Calculated properties

Task: estimate the r2SCAN+rVV10 result for one N2 molecule in vitreous HfO2 (at one cell's lowest site, centred 2.18 Å from the nearest atom of the undisturbed glass, closest contact N to O 2.34 Å) (remark: not checked against measurements; a learned potential made the glass; for the intact gas, which may also react with the glass).
Answer: solution energy (from the free gas, negative if bound) 1.33 eV and zero-point correction to the solution energy 0.08 eV

Q: What does r2SCAN with a full core hole give for an O atom (neighbours Ga at 1.86 Å (which has 4 O), In at 2.05 Å (5 O), In at 2.10 Å (5 O)) in amorphous In-Ga-Zn oxide (In:Ga:Zn = 4:1:1) (defect-free, quenched sample 3, 1 eV broadening, energy scale calibrated to ZnO's measured peak) (remark: such values missed their lab check; a learned potential made the glass)?
A: The onset of the O K-edge absorption (where the cross-section reaches 0.25 Mb) is 531.91 eV, the centroid of the O K-edge absorption (over 528 to 548 eV) is 538.83 eV, the peak energy of the O K-edge absorption (1st of 4 peaks) is 534.3 eV, the peak energy of the O K-edge absorption (2nd of 4 peaks) is 538.0 eV, the peak energy of the O K-edge absorption (3rd of 4 peaks) is 540.6 eV and the peak energy of the O K-edge absorption (4th of 4 peaks) is 543.2 eV.

Q: What does a collision-limit estimate on ωB97M(2)//PBE0-D3(BJ) give for the gas-phase reaction AuMe(PH3) → AuMe + PH3 (remark: not checked against measurements)?
A: The log10 of an upper bound on the high-pressure rate constant in s⁻¹ (200 °C) is 0.6, the log10 of an upper bound on the high-pressure rate constant in s⁻¹ (300 °C) is 3.4 and the log10 of an upper bound on the high-pressure rate constant in s⁻¹ (400 °C) is 5.4.

Q: What does r2SCAN+rVV10 give for the etch step *MoF2 + *F → MoF3(g) (the Mo is an adatom, and takes F from the terrace) on Mo(110) with 3.6 F/nm² on the terrace (1.12 nm² cell) (remark: not checked against measurements; a structure isn't fully relaxed)?
A: The reverse barrier (from the adsorbed products) is 0.09 eV.